DFT results

When Si$_2$Cl$_6$/β-Si$_3$N$_4$(0001) with 6.0 NH$_2$ and 6.0 NH per nm² (coverage 0.67 per nm², intact) is calculated with ωB97M-V//r2SCAN+rVV10 (remark: not checked against measurements), the adsorption energy (negative if bound) is -0.82 eV.